MgCdSn$_{2}$O$_{4}$ [Amm2] by PBE => formation energy per atom -1.40 eV per atom